Calculated properties

Within r²SCAN, a neutral copper vacancy defect (VCu) (site 1 of 3) in Cu$_{5}$Ge (C2/m) (supercell size: 36 atoms) is found to have an average displacement of first-nearest-neighbor atoms away from the defect site of -0.030 Å and a largest displacement magnitude among host-lattice atoms of 0.079 Å.
A neutral oxygen vacancy defect (VO) (5-fold site) in CaH$_{2}$O$_{2}$ (P2$_{1}$/c) (supercell size: 40 atoms) was studied in HSE, where its average displacement of first-nearest-neighbor atoms away from the defect site equals -1.073 Å and its largest displacement magnitude among host-lattice atoms equals 1.074 Å.
Within r²SCAN, a neutral rhodium vacancy defect (VRh) (site 1 of 3) in PtRh$_{3}$Y$_{4}$ (P4/mmm) (supercell size: 32 atoms) is found to have an average displacement of first-nearest-neighbor atoms away from the defect site of -0.006 Å and a largest displacement magnitude among host-lattice atoms of 0.014 Å.
Within r²SCAN, a neutral Ti vacancy in Ti2NbCN2 (I4/mmm) (30-atom cell) is found to have an average displacement of first-nearest-neighbor atoms away from the defect site of 0.092 Å and a largest displacement magnitude among host-lattice atoms of 0.158 Å.
A neutral C vacancy (site 4 of 6) in Ta3NbV2C6 (P3m1) (48-atom cell) was studied in r²SCAN, where its average displacement of first-nearest-neighbor atoms away from the defect site equals 0.083 Å and its largest displacement magnitude among host-lattice atoms equals 0.128 Å.
A neutral zirconium vacancy defect ($\mathrm{Va_{Zr}}$) (site 1 of 2) in V$_{2}$Zr$_{3}$C$_{5}$ (R-3m) (supercell size: 40 atoms) was studied in r²SCAN, where its average displacement of first-nearest-neighbor atoms away from the defect site equals 0.064 Å and its largest displacement magnitude among host-lattice atoms equals 0.160 Å.
Within r²SCAN, a neutral oxygen vacancy defect (VO) (4-fold site) in CoBaSe$_{2}$O$_{8}$ (R-3) (supercell size: 36 atoms) is found to have an average displacement of first-nearest-neighbor atoms away from the defect site of -0.251 Å and a largest displacement magnitude among host-lattice atoms of 0.256 Å.
A neutral tellurium vacancy defect (VTe) (site 4 of 6) in SnGe$_{2}$Te$_{3}$ (Cm) (supercell size: 36 atoms) was studied in r²SCAN, where its average displacement of first-nearest-neighbor atoms away from the defect site equals -0.228 Å and its largest displacement magnitude among host-lattice atoms equals 0.972 Å.
Within r²SCAN, a neutral Na vacancy in CsRbNa2S2 (P4mm) (48-atom cell) is found to have an average displacement of first-nearest-neighbor atoms away from the defect site of 0.176 Å and a largest displacement magnitude among host-lattice atoms of 0.308 Å.
Within r²SCAN, a neutral Pt vacancy (site 2 of 3) in Pt5Cu6Zn (Immm) (36-atom cell) is found to have an average displacement of first-nearest-neighbor atoms away from the defect site of -0.041 Å and a largest displacement magnitude among host-lattice atoms of 0.076 Å.
Within r²SCAN, a neutral vanadium vacancy defect ($\mathrm{Va_{V}}$) (site 3 of 3) in V$_{5}$TaC$_{6}$ (C2/m) (supercell size: 36 atoms) is found to have an average displacement of first-nearest-neighbor atoms away from the defect site of 0.026 Å and a largest displacement magnitude among host-lattice atoms of 0.128 Å.
A neutral Sb vacancy (site 3 of 7) in In4Al3Sb7 (Cm) (42-atom cell) was studied in r²SCAN, where its average displacement of first-nearest-neighbor atoms away from the defect site equals -0.662 Å and its largest displacement magnitude among host-lattice atoms equals 3.031 Å.
Neutral antisite silicon on the molybdenum sublattice ($\mathrm{Si_{Mo}}$) in MoW$_{2}$VSi$_{8}$ (P4/mmm) (supercell size: 48 atoms) was studied in r²SCAN, where its average displacement of first-nearest-neighbor atoms away from the defect site equals 0.044 Å and its largest displacement magnitude among host-lattice atoms equals 0.050 Å.
Within HSE, a neutral chlorine vacancy defect (VCl) in BiCdKCl$_{6}$ (P312) (supercell size: 27 atoms) is found to have an average displacement of first-nearest-neighbor atoms away from the defect site of 0.113 Å and a largest displacement magnitude among host-lattice atoms of 0.442 Å.
Within r²SCAN, a neutral nickel vacancy defect (VNi) (site 3 of 3) in Ni$_{5}$Co$_{6}$Ir (Cmmm) (supercell size: 36 atoms) is found to have an average displacement of first-nearest-neighbor atoms away from the defect site of -0.019 Å and a largest displacement magnitude among host-lattice atoms of 0.048 Å.
A neutral oxygen vacancy defect (VO) (site 7 of 8) in ZnCdO$_{2}$ (Cm) (supercell size: 32 atoms) was studied in r²SCAN, where its average displacement of first-nearest-neighbor atoms away from the defect site equals -0.168 Å and its largest displacement magnitude among host-lattice atoms equals 0.315 Å.
Within r²SCAN, a neutral tin vacancy defect (VSn) (3-fold site) in Sn$_{3}$Al$_{2}$Ba$_{3}$ (P2$_{1}$/m) (supercell size: 32 atoms) is found to have an average displacement of first-nearest-neighbor atoms away from the defect site of 0.115 Å and a largest displacement magnitude among host-lattice atoms of 0.507 Å.
Within GGA-PBEsol, neutral antisite indium on the arsenic sublattice (InAs) (next to 4 Ga and 2 In) in Ga$_{3}$In$_{4}$As$_{2}$Sb$_{5}$ (P1) (supercell size: 28 atoms) is found to have an average displacement of first-nearest-neighbor atoms away from the defect site of 0.254 Å and a largest displacement magnitude among host-lattice atoms of 0.319 Å.
Within r²SCAN+D3(BJ), a neutral selenium vacancy defect (VSe) in MoSSe (Pmma) (supercell size: 24 atoms) is found to have an average displacement of first-nearest-neighbor atoms away from the defect site of -0.045 Å and a largest displacement magnitude among host-lattice atoms of 0.063 Å.
Neutral antisite chromium on the manganese sublattice (CrMn) in Ga$_{2}$MnCr$_{3}$ (P4mm) (supercell size: 24 atoms) was studied in r²SCAN, where its average displacement of first-nearest-neighbor atoms away from the defect site equals 0.002 Å and its largest displacement magnitude among host-lattice atoms equals 0.011 Å.
Within r²SCAN, a neutral palladium vacancy defect (VPd) in CuPd$_{2}$Mg (P4/mmm) (supercell size: 32 atoms) is found to have an average displacement of first-nearest-neighbor atoms away from the defect site of -0.027 Å and a largest displacement magnitude among host-lattice atoms of 0.132 Å.
Neutral antisite gallium on the indium sublattice (GaIn) in Ga$_{3}$In$_{2}$As$_{3}$Sb$_{2}$ (I-4m2) (supercell size: 30 atoms) was studied in r²SCAN, where its average displacement of first-nearest-neighbor atoms away from the defect site equals -0.142 Å and its largest displacement magnitude among host-lattice atoms equals 0.148 Å.
Within r²SCAN, a neutral palladium vacancy defect (VPd) in CuPdTe$_{4}$ (P2/m) (supercell size: 24 atoms) (remark: doubtful: the cells may differ in a second way, such as a distortion that only some of them made, so their differences needn't come from the stated change) is found to have an average displacement of first-nearest-neighbor atoms away from the defect site of 0.267 Å and a largest displacement magnitude among host-lattice atoms of 0.483 Å.
Neutral antisite ruthenium on the platinum sublattice (RuPt) in Pt$_{2}$Ru (I4/mmm) (supercell size: 27 atoms) was studied in r²SCAN, where its average displacement of first-nearest-neighbor atoms away from the defect site equals -0.035 Å and its largest displacement magnitude among host-lattice atoms equals 0.051 Å.